Crystal; Space group; Case; Theory; Result
trigonal Mg1 S2 Zn1; P3m1; uniaxial strain ε = +2% along [11̄00]; DFT-r2SCAN; "lowest zone-center optical phonon frequency (negative if imaginary) 79.45 cm⁻¹; orientation-averaged phonon thermal conductivity at room temperature 16.21 W m-1 K-1; lattice thermal conductivity perpendicular to the c axis at room temperature 17.44 W m-1 K-1; lattice contribution to the c-axis thermal conductivity at room temperature 13.75 W m-1 K-1; direction-averaged lattice contribution to the thermal conductivity at room temperature with every element isotopically pure 16.91 W m-1 K-1"
orthorhombic Ra2 S3 Sr1; Immm; -; DFT-PBEsol; "cell parameter a 4.461 Å; b lattice parameter 6.378 Å; cell parameter along the c axis 13.51 Å; density 5.494 g/cm^3; average nearest-neighbor distance ⟨dNN⟩ 3.110 Å; mean bond length at the S site for 6-fold coordination 3.178 Å"
orthorhombic C1 N4 Si2; Aea2; -; GFN1-xTB (tight binding); cell volume per atom 14.3 A^3/atom
rhombohedral Mg4 O5 Zn1; R3̄m; under biaxial strain of +0.8% in the (0001) plane; PET-OMAD-S (machine-learned potential); cell volume per atom 9.6 A^3/atom